Computed values

| crystal | space group | system | functional | remark | result | experiment |
|---|---|---|---|---|---|---|
| Te (tellurium) | Pm$\bar{3}$m, cubic | (001) facet, 6.5 Å film | GGA-PBEsol | - | surface energy γ 0.30 J/m2 | - |
| Mg$_3$BN$_3$ (magnesium boron nitride) | P4/mmm, tetragonal | $\mathrm{Cu_{Mg}}$ (5-fold site), 1 in 24 | EV93 | - | maximum local spin moment 0.145 μ_B | - |
| TaNb$_2$Mo$_3$ | Cmm2, orthorhombic | - | rev-vdW-DF2 | doubtful: it includes the strain energy of another functional's geometry | E$_f$ -0.08 eV atom⁻¹ | - |
| Ga$_3$AlAs$_4$ | P3m1, trigonal | $\mathrm{Si_{As}}$ (site 1 of 4), 1 in 16 | GGA-PBEsol | - | calculated max. energy gap near E$_F$ 0.534 eV; calculated gap between the highest occupied and lowest unoccupied levels 0.000 eV | Ga0.75Al0.25As (alloy, F-43m): band gap = 1.81 eV (film, 300 K, direct, reflectivity) |
| LaCu$_2$Sb$_2$Se$_2$O$_4$ | Fmmm, orthorhombic | $\mathrm{Ni_{Cu}}$, 1 in 6 | r²SCAN | - | DOS within ~0.4 eV of E$_F$ 0.271 states/eV per atom; spin polarization ratio near the Fermi energy -6.33 %; net spin magnetisation per cell 1.188 μ_B; maximum local spin moment 0.935 μ_B | - |
| Sc$_2$SbTe | P6$_3$/mmc, hexagonal | (11$\bar{2}$0) facet, 10.2 Å film | HSE | - | work function φ 3.70 eV | - |
| Al6C3N2 | R-3m | Se substituting for N, 1 in 8 | TASK | - | calculated gap between the highest occupied and lowest unoccupied levels 0.000 eV | - |
| stannite CuZn$_2$InS$_4$ | - | (100) facet, 8.1 Å film | HLE16 | - | electron affinity 4.37 eV | - |
| TiCu$_2$Al | P6$_3$/mmc, hexagonal | neutral $\mathrm{Ti_{Al}}$, 32-atom cell | r²SCAN | - | DOS within ~0.4 eV of E$_F$ 0.529 states/eV per atom | - |
| CuIrS$_2$ | C2/m, monoclinic | (100) facet, 5.8 Å film | GGA-PBEsol | doubtful: the cells may differ in a second way, such as a distortion that only some of them made, so their differences needn't come from the stated change | IP 4.40 eV | - |
| MgScPt$_4$Si$_2$ | Amm2, orthorhombic | neutral $\mathrm{Sc_{Pt}}$ (site 1 of 2), 24-atom cell | r2SCAN+SOC | - | DOS within ~0.4 eV of E$_F$ 0.364 states/eV per atom | - |
| Y$_6$Ge$_2$As$_3$Se | P$\bar{1}$, triclinic | neutral $\mathrm{Se_{Ge}}$, 36-atom cell, from the pure elements | PET-MAD-S 1.6 (machine-learned potential) | - | defect formation enthalpy ΔH$_f$ -3.43 eV | - |
| Ti$_3$MoPt | Cmcm, orthorhombic | (110) facet, 8.5 Å film | r²SCAN | - | surface energy γ 2.45 J/m2 | - |
| Zr3Ir2AuAl3 | P-62m | (10-10) surface, 6.3 Å film | r²SCAN | - | work function φ 4.03 eV | - |
| Hf5TaFe4 | P4/mmm | (110) surface, 8.8 Å film | BEEF-vdW | doubtful: it includes the strain energy of another functional's geometry | surface energy γ 2.26 J/m2 | - |
| Cd2HgSe2Te | P3m1 | Sb substituting for Te, 1 in 4 | rSCAN | doubtful: the moment doesn't fit the electron count, so bands are partly filled on this k-mesh | calculated gap between the highest occupied and lowest unoccupied levels 0.000 eV | - |
| PbCdZn$_2$Se$_4$ | I$\bar{4}$, tetragonal | - | DFT-LDA | - | calculated max. energy gap near E$_F$ 0.752 eV; calculated gap between the highest occupied and lowest unoccupied levels 0.752 eV | - |
| In$_3$Ga$_5$Al$_2$P$_6$As$_4$ | C2, monoclinic | - | GGA-PBEsol | doubtful: it relaxed to a cell whose proportions differ from the given one's by over 8% | mean atomic volume 22.7 Å^3/atom | - |
| rhombohedral lanthanum aluminate | R$\bar{3}$c, rhombohedral | $\mathrm{Ta_{Al}}$, 1 in 8 | WC | doubtful: it includes the strain energy of another functional's geometry | ΔE$_{sub}$ 4.33 eV | - |
| Ta$_3$Nb$_2$N$_5$ | P$\bar{6}$m2, hexagonal | neutral $\mathrm{Ta_{Nb}}$, 40-atom cell | GGA-PBEsol | - | DOS within ~0.4 eV of E$_F$ 0.114 states/eV per atom | - |
| Mg$_2$PtGaO$_6$ | R3, rhombohedral | neutral $\mathrm{V_{O}}$ (site 1 of 2), 40-atom cell | r²SCAN | - | average displacement of first-nearest-neighbor atoms away from the defect site 0.152 angstrom; maximum host-atom displacement 0.272 angstrom | - |
| Sc$_3$Cu$_4$Si$_2$ | P$\bar{6}$2m, hexagonal | neutral $\mathrm{V_{Si}}$, 27-atom cell | rev-vdW-DF2 | - | DOS within ~0.4 eV of E$_F$ 0.575 states/eV per atom | - |
| Mg5Si3 | I4/mcm | Pb substituting for Si (5-fold site), 16.7% Pb | N12 | - | DOS within ~0.4 eV of E$_F$ 0.369 states/eV per atom | - |
| InAu$_2$Bi | Pmmn, orthorhombic | - | HSE | - | DOS within ~0.4 eV of E$_F$ 0.333 states/eV per atom | - |